Simulation summary

Formula, Symmetry, Case, Theory, Remark, Result
hexagonal Zr3SnTe8, "P63mc, No. 186", -, LAK, -, DOS near EF (about ±0.4 eV) 0.299 states/eV per atom
tetragonal UNi2P2, "I4/mmm, No. 139", -, AM05, -, DOS near EF (about ±0.4 eV) 1.353 states/eV per atom; spin polarization near the Fermi level 38.16 %; highest spin moment of any atom 1.330 μ_B
IrRh2Pt, R-3m, "(11-20) surface, 4.1 Å film", r²SCAN+SOC, -, DOS near EF (about ±0.2 eV) 1.927 states/eV per atom
AgBiW2O8, C2/m, "neutral H interstitial, 24-atom cell", AK13, -, total spin magnetic moment of the cell 1 μ_B; highest spin moment of any atom 0.851 μ_B
Ga, Cmcm, -, HSE06, -, DOS near EF (about ±0.2 eV) 0.310 states/eV per atom; mean magnitude of the group velocity on the Fermi surface 15.08 10⁵ m/s
rhombohedral Ru5Rh, "R32, No. 155", "(10-10) slab, 4.0 Å slab", r²SCAN, -, DOS near EF (about ±0.2 eV) 1.469 states/eV per atom
trigonal HfTaSnS6, "P3m1, No. 156", "V_S^{0} (site 5 of 6), supercell size: 36 atoms", r²SCAN+D3(BJ), -, DOS near EF (about ±0.4 eV) 0.184 states/eV per atom
orthorhombic PdSi, -, "(110) slab, 8.7 Å slab", r²SCAN, -, surface energy per unit area 1.40 J m-2
Mg4La2PtCu, Amm2, "Mn substituting for Cu, 1 in 4", optB88-vdW, doubtful: it includes the strain energy of another functional's geometry, substitution energy E_sub 1.44 eV
tetragonal V2Al3, "P4/m, No. 83", "In_Al (next to 6 Al and 6 V), 1 in every 18 substituted", HSE06, -, substitution energy E_sub 1.16 eV
orthorhombic Rb2NiS2, "Immm, No. 71", -, LDA, doubtful: it includes the strain energy of another functional's geometry, formation enthalpy -0.93 eV/atom
monoclinic Nb2Te3, "P21/m, No. 11", "V_Nb^{0} (8-fold site), supercell size: 30 atoms, chemical potential limit: Te-rich", PET-MAD-S 1.6 (machine-learned potential), -, energy of formation -0.48 eV
Ta2V2GeSi, P4mm, "In substituting for Ge, 1 in 4", r²SCAN, -, substitution energy E_sub 2.25 eV
monoclinic Zn4In4PO9, "Cm, No. 8", far configuration, mBEEF, doubtful: it includes the strain energy of another functional's geometry, pair association energy (negative favors association) -0.767 eV
trigonal SiBi4Te7, "P-3m1, No. 164", "Pb_Bi (site 1 of 2), 1 in every 16 substituted", LDA, -, substitution energy E_sub -0.12 eV
orthorhombic Ta2Ni2GeSi, "Pmc21, No. 26", "(110) slab, 9.8 Å slab", rev-vdW-DF2, -, DOS near EF (about ±0.2 eV) 0.833 states/eV per atom
cubic VRhSb, "F-43m, No. 216", -, PBEsol, -, DOS near EF (about ±0.4 eV) 0.947 states/eV per atom; spin polarization near the Fermi level 87.31 %; highest spin moment of any atom 1.105 μ_B
orthorhombic La2NiSn4, "Amm2, No. 38", -, HSE06, -, DOS near EF (about ±0.2 eV) 0.355 states/eV per atom
orthorhombic Sc4Ga3Si, "Pmm2, No. 25", -, mBEEF, -, DOS near EF (about ±0.4 eV) 0.685 states/eV per atom
monoclinic InSb2S4F, "C2/m, No. 12", -, SOGGA11, -, electron effective mass 0.33 m0
cubic CrAg3Se4, "P-43m, No. 215", "Cd_Ag, 1 in every 12 substituted", r²SCAN, -, unit-cell parameter a 6.229 Å; ⟨d⟩ from the doped site to its 4 NNs 2.637 Å; atomic volume change ΔΩ/Ω0 0.917 %
orthorhombic Ni2Al, "Pnma, No. 62", -, r²SCAN, -, ΘD (elastic) 481.9 K
monoclinic ZrSi2O6, "C2/c, No. 15", -, HSE06, -, unit-cell parameter a 9.917 Å; unit-cell parameter b 9.189 Å; c-axis length 5.384 Å
HfTi3Cu2, P4mm, "(110) surface, 6.3 Å film", HSE06, -, calculated band gap 0.00 eV
monoclinic ordered InP0.625As0.375, "Cm, No. 8", -, PBEsol, -, "Hill shear modulus 30.07 GPa; VRH Young's modulus 77.73 GPa; Poisson's ratio (Hill) 0.293; theoretical Vickers hardness (Hv, empirical model) 4.540 GPa"
cubic CoSn, "Pm-3m, No. 221", -, r²SCAN, -, total magnetic moment per atom 0.48 μB/atom
triclinic PdAg2GaF6, "P-1, No. 2", -, PBEsol+DMFT, -, maximum long-time d-shell magnetic moment in the paramagnetic phase 0.947 μ_B; largest instantaneous d-electron local moment 1.049 μ_B
tetragonal CsKRb2Ca4As4, "I4mm, No. 107", -, HSE06, -, median of the energy distribution of optical transitions 4.625 eV; energy relative to the composition-weighted average of CsRbCa2As2 and KRbCa2As2 in their P4mm forms 0.985 meV atom⁻¹
tetragonal BeCd3Te4, "I-42m, No. 121", -, PBEsol, -, single-crystal elastic constant C44 24.36 GPa; Poisson's ratio (Hill) 0.324; longitudinal sound speed in the polycrystalline material 3.474 km s⁻¹; transverse sound velocity vt of the polycrystalline aggregate 1.773 km s⁻¹; ΘD (elastic) 188.9 K
rhombohedral LaIrAl2, "R3m, No. 160", "Ni_Al (site 2 of 2), 1 in every 16 substituted", MACE-MPA-0 (machine-learned potential), -, substitution energy E_sub 0.19 eV
orthorhombic Mg3MoN4, "Pmn21, No. 31", "Ag_Mg (site 1 of 2), 1 in every 12 substituted", PBEsol, -, calculated widest band gap in the vicinity of the Fermi level 2.335 eV; calculated highest occupied to lowest unoccupied eigenvalue gap 0.064 eV
rhombohedral LiH3N3C3O3Cl, "R3m, No. 160", "V_O^{0}, 28-atom host supercell, chemical potentials taken from the elemental phases", r²SCAN, -, energy of formation 4.34 eV